compound, system, method, remark, soft-mode frequency along the a axis [cm-1], b-axis soft-mode frequency [cm-1], frequency of the soft mode polarized along c [cm-1], soft-mode share of the a-axis lattice permittivity, soft-mode fraction of the ionic dielectric constant along b, soft-mode dielectric strength normalised to the sum over all polar phonons (E ∥ c)
anatase cell of 16 TiO2 units with 2 of its O sites occupied by N and 1 left vacant, "lowest arrangement found, stress-free, space group Pm, the ideal anatase cell's axes a ≤ b", DFT-PBEsol, the same calculation in r2SCAN+rVV10 missed its lab check, 248, 234, 310, 0.10, 0.48, 0.11
anatase-type TiO2 doped with 1 Ti-site Sc and 1 O-site Cl per 8 formula units, "lowest arrangement found, stress-free, space group P1, the ideal anatase cell's axes a ≤ b", r2SCAN+rVV10, "this method missed its lab check; functionals give different space groups; the cell is polar, so this may be a frozen ferroelectric's response", 146, 46, 346, 0.26, 0.68, 0.29
anatase TiO2 with 1 Si for Ti in 8 formula units, "(001) film at 0% biaxial strain, space group P-42m, the ideal anatase cell's axes a ≤ b", DFT-PBEsol, the same calculation in r2SCAN+rVV10 missed its lab check; r2SCAN+rVV10 missed a lab check of how strain shifts anatase's soft mode, 162, 162, 231, 0.10, 0.10, 0.12
Ruddlesden-Popper-type Sr3Ti2O7, "(001) film at -3% biaxial strain, space group Ccce, the ideal Ruddlesden-Popper cell's axes a ≤ b", DFT (LDA), the same calculation in r2SCAN+rVV10 missed its lab check; r2SCAN+rVV10 missed a lab check of how strain shifts anatase's soft mode, 209, 209, 226, 0.14, 0.14, 0.37